Computed values

HSE06 hybrid DFT gives a (10$\bar{1}$0) slab of hexagonal Ag$_5$Au in P$\bar{6}$2m, #189 (8.6-Å-thick slab) (remark: doubtful: it includes the strain energy of another functional's geometry) a specific surface energy of 0.90 J m⁻².